Calculated properties

CdGaSbTe in Pmn2_1, #31; HSE06; computed smallest direct gap: 1.05 eV
Cu2InBTe4 in I-4, #82; HSE06; computed smallest direct gap: 1.67 eV; computed SOC-corrected band gap: 1.32 eV
CaBi6O4(PO4)4 in P-1; HSE06; computed smallest direct gap: 4.98 eV; computed SOC-corrected band gap: 4.40 eV
Cd5Te4S in R3m, #160; HSE06; computed smallest direct gap: 1.13 eV; computed SOC-corrected band gap: 0.83 eV
pyrite-type ruthenium(IV) sulfide in Pa-3, #205; HSE06; computed smallest direct gap: 2.12 eV [expt.: smallest direct gap 1.85 eV]
pyrite-type GeN2 in Pa-3, #205; HSE06; computed smallest direct gap: 4.38 eV; computed SOC-corrected band gap: 3.86 eV
CsKGeS3 in C2/m; HSE06; computed smallest direct gap: 3.45 eV; computed SOC-corrected band gap: 3.36 eV
LiBiO3 (lithium bismuthate) in Pccn, #56; r2SCAN0; computed smallest direct gap: 2.86 eV; computed SOC-corrected band gap: 2.90 eV; crystal density: 7.73 g/cm³; E_hull (compound itself excluded from the hull): 9 meV per atom [expt.: band gap 1.63 eV, optical gap 1.63 eV (diffuse reflectance)]
ZnZrNb2O8 in P2, #3; HSE06; computed smallest direct gap: 4.92 eV; computed SOC-corrected band gap: 4.85 eV
CuGaSe2 (CGSe) in Pna2_1, #33; HSE06; computed smallest direct gap: 1.50 eV [expt.: CuGaSe2 (chalcopyrite, I-42d): band gap 1.68 eV (300 K)]
MgNiSnO4 in Imma, #74; r2SCAN; computed smallest direct gap: 1.76 eV
CeHf2N4 in Pnma, #62; r2SCAN; computed smallest direct gap: 0.36 eV